Simulation summary

[ωB97M-V//r2SCAN+rVV10 with a CCSD(T) cluster correction] SiO2(0001) α-quartz surface bearing 9.7 geminal silanols/nm², reaction O-H* + AlMe3 → O-AlMe2* + CH4 (first ligand exchange), 1.44 nm² simulation cell (remark: r2SCAN+rVV10 missed its lab check on barriers): ΔE‡ (from the adsorbed state) = 0.83 eV, ΔETS with reactants at infinite separation as reference = -0.16 eV, barrier for the back reaction of the adsorbed products = 2.02 eV, max(Ej − Ei) over all states i and later states j of the reaction path, including the desorbed state = 0.83 eV